- GeSiC2(001) slab [P-4m2]: DFT-r2SCAN (remark: may be polar) surface energy γ 2.5 J m⁻²
- In2Sn(10-12) slab [P-3m1]: r²SCAN+rVV10 surface energy γ 0.5 J m⁻²
- luzonite Ga3AlAs4(310) slab [P-43m]: DFT-r2SCAN surface energy γ 0.9 J m⁻²
- holmium dodecaboride(110) slab [Fm-3m], same facet, different termination: DFT-r2SCAN surface energy γ 3.0 J m⁻²